Computed values

diamond cubic silicon (#227), defect pair of Zn at a substitutional site and a H interstitial (Zn(Si)–H(i)), charge 0, spin 1/2, about C1 symmetry, nucleus: Si with 3 Si at 2.32 to 2.36 Å and 1 Zn at 2.37 Å, 4.0 Å from the atom with the most spin; DFT-HSE06 (remark: probably depends on the cell's size; the isotropic part lacks core polarization); principal ²⁹Si hyperfine value (smallest in size): -18.1 MHz; principal ²⁹Si hyperfine value (middle in size): -19.3 MHz; principal ²⁹Si hyperfine value (largest in size): -75.0 MHz